Calculated properties

1. VFe4 (#69): r2SCAN bulk modulus B 172 GPa
2. Bi(N3)3 (#2), (010) slab: r2SCAN specific surface energy 0.11 J m-2
3. Ta4ReAs4 (#87), (310) slab: r2SCAN specific surface energy 1.32 J m-2
4. Mg7Sc16CrO32 (P-43m), (100) surface: r2SCAN (remark: may be polar) specific surface energy 1.57 J m-2